## monoclinic hafnium oxide, aluminum–tantalum complex (Al$_\text{Hf}$–Ta$_\text{Hf}$), in its lowest form at each charge
HSE06 results
remark: not checked against measurements
P$_{min}$ (q = 0), lowest principal value of the elastic dipole tensor P$_{ij}$ (P > 0 for expansion): -19.1 eV
intermediate eigenvalue of the elastic dipole tensor in charge state 0 (positive for lattice expansion): -12.0 eV
P$_{1}$ in the 0 charge state (elastic dipole principal values ordered P$_{1}$ ≥ P$_{2}$ ≥ P$_{3}$, positive for dilatation of the crystal): -6.6 eV

## theta-alumina, interstitial beryllium (Be$_\text{i}$), in the lowest form on its migration path
PBEsol results
remark: a rival form or path lies close; not checked against measurements
P$_{min}$ (q = +2, E$_{F}$ at VBM), lowest principal value of the elastic dipole tensor P$_{ij}$ (P > 0 for expansion): -0.4 eV
intermediate principal component of the defect elastic dipole in charge state +2, Fermi energy at the valence-band maximum, positive for a defect that expands the host: 5.7 eV
P$_{1}$ in the +2 charge state for E$_{F}$ = E$_{v}$ (elastic dipole principal values ordered P$_{1}$ ≥ P$_{2}$ ≥ P$_{3}$, positive for dilatation of the crystal): 12.3 eV

## 4H-silicon carbide, aluminum–chlorine complex (Al$_\text{Si}$–Cl$_\text{C}$), in its lowest form at each charge
r2SCAN results
remark: not checked against measurements
P$_{min}$ (q = 0), lowest principal value of the elastic dipole tensor P$_{ij}$ (P > 0 for expansion): 15.0 eV
intermediate eigenvalue of the elastic dipole tensor in charge state 0 (positive for lattice expansion): 21.5 eV
P$_{1}$ in the 0 charge state (elastic dipole principal values ordered P$_{1}$ ≥ P$_{2}$ ≥ P$_{3}$, positive for dilatation of the crystal): 26.1 eV

## wurtzite AlN (P63mc), Hf on Al's site next to Sc on Al's site, in its lowest form at each charge
HSE06 results
remark: not checked against measurements
P$_{min}$ (q = -1, E$_{F}$ at VBM), lowest principal value of the elastic dipole tensor P$_{ij}$ (P > 0 for expansion): 6.9 eV
intermediate principal component of the defect elastic dipole in charge state -1, Fermi energy at the valence-band maximum, positive for a defect that expands the host: 31.7 eV
P$_{1}$ in the -1 charge state for E$_{F}$ = E$_{v}$ (elastic dipole principal values ordered P$_{1}$ ≥ P$_{2}$ ≥ P$_{3}$, positive for dilatation of the crystal): 31.8 eV